Computed values

Compound & Space group & System & Theory & Remark & Result \\
\hline
methylated a-SiO₂ (SiOCH model) with 2.8 Si-CH₃ and 1.4 OH per nm² & - & reaction Mo(PhEt)2 → Mo(PhEt)* + PhEt (Mo(PhEt)2 = bis(ethylbenzene)molybdenum), supercell area 1.45 nm², p_gas = 10 Pa & transition-state theory on HSE06-D3(BJ)//r2SCAN+rVV10 & r2SCAN+rVV10 missed its lab check on sticking probabilities; a higher saddle may lie on the way; a lower path may exist; an approximate top, which may be no true saddle; one patch of a glass that a learned potential made; the saddle covers only part of the step; the saddle may be that of another motion; the slab may have a lower form; with estimated vibrations & log10 of the net rate per site in s⁻¹ at 150 °C, ignoring competing reactions -23.8; log10 of the net rate per site in s⁻¹ at 250 °C, ignoring competing reactions -19.0; log10 of the net rate per site in s⁻¹ at 350 °C, ignoring competing reactions -15.7; log10 of the net rate per site in s⁻¹ at 450 °C, ignoring competing reactions -13.4 \\
the gas-phase dissociative ionization e⁻ + NiCp → Ni⁺ + Cp + 2 e⁻ & - & - & r2SCAN-D4//ωB97X-D3(BJ) & not checked against measurements & thermochemical threshold at 0 K 11.03 eV \\
the first transition state in the aqueous cleavage of the Ti-O bond of Ti(OH)3-OTi(OH)3 (a cluster model of TiO2) by HF2⁻ with NH4⁺ & - & 3 further explicit waters, etchant at 1 mol/L, its parts already together, a path on which the metal first binds the new group; at this point: Ti-F forms & ωB97M-V/SMD//B3LYP-D4 & - & Wiberg bond order (WBO) of the titanium–oxygen bond to the leaving group 0.88; IAO-derived charge of the titanium center 1.50 e; leaving-oxygen IAO charge -0.77 e; forming-bond Ti–F Wiberg index 0.08 \\
amorphous In-Zn oxide (In:Zn = 1:1) & - & Zn atom (neighbours O at 1.94, 1.97 and 2.11 Å; H at 1.77 and 1.79 Å; nearest metal In at 2.87 Å; 1.77 Å from the defect) at an O vacancy holding two H (charge 0; as two H on metals; the missing O was bonded to 3 In and 1 Zn; nearest metals Zn at 1.9 Å, In at 2.1 Å, In at 2.2 Å, In at 2.7 Å and Zn at 3.2 Å) & LAK ΔSCF on r2SCAN geometries & not checked against measurements; a learned potential made the glass & ΔE_B(Zn 2p) with respect to the pristine-film Zn average -0.05 eV \\
N on an outer site of S in free-standing monolayer TiS3 & - & - & HSE06 & a lower bound, as the guest's own compounds aren't counted; not checked against measurements & E_form of the neutral defect, Ti-rich, N reference: N₂ gas 0.48 eV; E_form of the neutral defect, S-rich, N reference: N₂ gas 1.98 eV \\
amorphous Ga-Zn oxide (Ga:Zn = 1:5) & - & O atom (bonded to 1 Ga and 3 Zn at 1.86 to 2.10 Å), defect-free, quenched sample 2 & r²SCAN & such values missed their lab check; a learned potential made the glass & C_Q(¹⁷O) -3.90 MHz; EFG asymmetry parameter η 0.55 \\
(Al, Ta) co-doped rutile TiO₂ with 1 Al and 1 Ta on Ti sites in 8 formula units & - & single-domain epitaxial (110) film at 0 K, biaxial strain of 0%, fixed cell, most stable of the arrangements tested, Cm phase, ideal rutile frame with a ≤ b & LDA & the same calculation in r2SCAN+rVV10 missed its lab check; for one orientation of the dopants; the cell is polar, so this may be a frozen ferroelectric's response; undoped rutile TiO2 comes out much too soft & mean zero-frequency dielectric permittivity ε(0) 105; static dielectric constant ε_s normal to the film plane 142; static relative permittivity along the a axis 112; static dielectric constant along b 112; static permittivity ε_c 92.6 \\
monoclinic P21/c HfO₂ with 12.5% cation-site Gd doping and 3.12% of O sites vacant for charge compensation & - & -2% biaxial strain relative to the polar phase's (001) plane, lowest-energy orientation for this phase, one Hf₂₈Gd₄O₆₂ SQS cell & HSE06 on r2SCAN+rVV10 geometries & not checked against measurements; 4f levels left out & calculated bandgap energy (counting any defect levels) 5.38 eV \\
P63mc ZnO containing 1.2×10²¹ cm⁻³ of Zr_Zn substitutional defects (2.78% of Zn sites) & - & periodically repeated neutral dopants, lattice constants fixed at the undoped r2SCAN values, no SOC & LAK on r2SCAN geometries & not checked against measurements & calculated energy gap of the pure host crystal 1.465 eV \\
intermetallic IrAl & Pm3̄m, #221 & substitutional Pt on the Al sublattice at an anti-phase boundary on (110), 1/2[11̄1] shift, after a sideways translation away from the ideal geometry & r²SCAN & not checked against measurements; the reference site may not be converged & E_seg at the site nearest the fault plane, negative for binding -0.418 eV \\
single Ru atom on freestanding 1H-WS₂ monolayer with two adjacent S vacancies in the top S layer & - & relaxed adsorption geometry, approach from above, periodic sheet of 79 atoms & HSE06+rVV10 on r2SCAN+rVV10 geometries & - & E_HOMO vs. vacuum level on the side with the atom -5.62 eV; LUMO energy relative to the vacuum level on the atom's side -4.13 eV \\
gaseous ZrCl2(OtBu) & - & name: (tert-butoxo)dichlorozirconium & binary-encounter-Bethe (BEB) theory on Hartree-Fock orbitals with an ωB97M-V threshold & not checked against measurements; Hartree-Fock's electronic state may differ from DFT's & peak electron-impact TICS 21.6 Å²; E(σ_max) for electron-impact ionization 76 eV \\
amorphous HfO₂ with 6.7 OH/nm² & - & reaction O-H* + Hf(OtBu)4 → O-Hf(OtBu)3* + tBuOH (Hf(OtBu)4 = tetrakis(tert-butoxo)hafnium) at a full inhibitor layer of acetic acid (bound by AcOH + OH* → C2H3O2* + H2O; 6.7 per nm²), less one molecule per cell,, supercell area 1.19 nm², p_gas = 10 Pa & transition-state theory on ωB97M-V//r2SCAN+rVV10 & not checked against measurements; a higher saddle may lie on the way; a surface atom is drawn up, over an unknown barrier; an unconfirmed saddle; crowded by its periodic images; one patch of a glass that a learned potential made; with estimated vibrations & log10 of the net rate per site in s⁻¹ at 150 °C, ignoring competing reactions -3.7; log10 of the net rate per site in s⁻¹ at 250 °C, ignoring competing reactions -4.0; log10 of the net rate per site in s⁻¹ at 350 °C, ignoring competing reactions -4.2 \\
pristine surface of amorphous InGaZnO₄ & - & Cl atom (bonded to Si; Cl-Si 2.09 Å; one of 2 alike) of intact adsorbed SiCl4, at a coverage of 0.86/nm² & r2SCAN+rVV10 & one small patch, and a learned potential made the glass; at best metastable, as a reacted form is lower & perpendicular height above the outermost heavy atom of the adsorbate-free substrate -0.4 Å \\
(100) ScF₃ at the fivefold site & - & reaction Sc* + 3 F* + HNMe2(g) → Sc vacancy + ScF2(NMe2)(g) + HF(g) at a top Sc atom (originally bonded to 5 F), periodic surface cell, 1.62 nm² in area & HSE06-D3(BJ)//r2SCAN+rVV10 & r2SCAN+rVV10 missed its lab check on which materials etch; the vacancy's form may be peculiar to r2SCAN+rVV10 & overall reaction energy, normalized per atom removed 7.00 eV \\
isolated neutral Rh–Tl atom pair & - & lowest state found, impact parameter b = 0, vs. E_cm & scalar-relativistic LDA & not checked against measurements & distance of closest approach at 300 eV 0.994 Å; distance of closest approach at 1000 eV 0.748 Å; distance of closest approach at 3000 eV 0.550 Å \\